Simulation summary

Calculations on hexagonal Mn3Sc2Ge (10-10) (P6_3/mmc) (8.5-Å-thick slab) with DFT-PBEsol yield an average nearest-neighbor distance of 2.426 Å, a film thickness measured between the outermost atomic centers of 7.201 Å and a shortest interatomic contact of 2.013 Å. With PBEsol+SOC, we obtain for a film with its surfaces parallel to the (10-10) planes of IrLa2 (roughly 11 Å in thickness, outermost La sites occupied by Lu) a density of states within about 0.2 eV of the Fermi energy of 0.723 states/eV per atom. With DFT-PBEsol, we obtain for a neutral vacancy on the Se sublattice (next to 1 Cd and 3 Zn) in monoclinic ordered Cd0.2Zn0.8Se0.4Te0.6 (Cm) (cell size N_atoms = 30) an average outward displacement of the defect's nearest neighbors of -0.087 Å and a maximum change in position of a host atom of 0.950 Å. Calculations on orthorhombic Tl3ClBr2 (100) (Immm) (11.5-Å-thick slab) with DFT (LDA) (remark: doubtful: it includes the strain energy of another functional's geometry) yield a surface energy σ of 0.2 J/m2. With DFT (r2SCAN), we obtain for substitutional Sr on the La site in tetragonal LaGe2TaO8 (I-4) (site fraction 1/4) a lattice parameter along the a axis of 4.927 Å, a unit-cell edge length c of 11.17 Å, an average distance from the impurity site to the 8 nearest atoms of 2.462 Å and a volumetric strain based on volume per atom of -0.063 %. With DFT (r2SCAN), we obtain for monoclinic HgRbSbSe3 (001) (P2_1/c) (8.4-Å-thick slab) an electron affinity χ of 2.8 eV. With DFT (r2SCAN), we obtain for a neutral Si vacancy (site 4 of 11) in Ge4Si11C (Cm) (32-atom cell) a density of states within about 0.4 eV of the Fermi energy of 0.145 states/eV per atom. Calculations on a neutral Ir-on-Ti antisite defect in orthorhombic Ir5Ti (Cmmm) (Ir-rich limit, 36-atom supercell) with DFT-PBEsol (remark: doubtful) yield an E_f of 0.3 eV.